Computed values

bond scission of adsorbed CH3C(CH2)NCCH2 that gives CH3C(CH2)N* and CH2C* on the Si-terminated (111) surface of NiSi2
functional: harmonic transition-state theory on RPBE//rev-vdW-DF2
200 °C forward rate constant, log10(k/s⁻¹): 0.7
300 °C forward rate constant, log10(k/s⁻¹): 2.8
400 °C forward rate constant, log10(k/s⁻¹): 4.3
log10 of the reverse rate coefficient in s⁻¹ per surface site at 300 °C, for unit coverages of the reacting species: 5.3
common logarithm of the reaction probability per molecule striking the surface from the gas at 300 °C: -7.1